compound, symmetry, case, method, remark, result, experiment
CdMg4O5, I-4m2, "-2.4% equibiaxial strain in (001), other strain components zero", SCAN, -, m_e* 0.42 m_0, -
CoPd2Ni, P2/m, -, PET-OMat-S (machine-learned potential), -, softest optical mode frequency at q = 0 (negative if unstable) 52.95 cm-1, -
SrTiO3, P4mm, -, GW (G0W0@PBE), -, theoretical energy band gap 3.38 eV, SrTiO3 (Pm-3m): band gap = 3.2 eV (298 K)
CsRbSn2Cl6, P4/mmm, at a pressure of 3 GPa, vdW-DF-cx, doubtful: so small a gap may close between the k-points, theoretical energy band gap 0.05 eV, -
In4P2AsSb, R3m, -, MACE-MPA-0 (machine-learned potential), -, bulk elastic modulus 53 GPa, -
Fe2Sn, Cmmm, -, r2SCAN+rVV10, -, DOS near E_F (about ±0.4 eV) 0.769 states/eV per atom; highest spin moment of any atom 2.372 μB, -
FeNiB, Cm, -, MACE-MPA-0 (machine-learned potential), -, V/N 8.9 Å³/atom, -
Ni4TiPbO8, F-43m, -, GGA-PBEsol, not the ground state, "ν_VRH 0.396; polycrystalline longitudinal elastic wave velocity v_l 5.765 km s⁻¹; speed of sound (shear waves, polycrystal) 2.391 km s⁻¹; θ_D^el 364.0 K", -
Ga2Al5As7, C2, -3% biaxial strain in the (100) plane, PBE0@PBE, -, theoretical energy band gap 2.37 eV, -
w-BN, P63mc, "+1.6% biaxial strain in the (10-10) plane, other dimensions held", non-SCC DFTB (tight binding), -, "total energy per atom referenced to zero strain 7.008 meV/atom; average in-plane normal stress (+ tensile, − compressive) 10.54 GPa", -
Pb2CoZnS4, P4/mmm, -, BLYP, -, DOS near E_F (about ±0.2 eV) 0.559 states/eV per atom; spin polarisation near the Fermi level -72.45 %; highest spin moment of any atom 1.361 μB, -
CsRbCd2F6, Fm-3m, uniaxial strain ε = -2% along [111], GGA-PBE, -, total energy per atom referenced to zero strain 1.370 meV/atom; uniaxial stress (tension positive) -1.034 GPa, -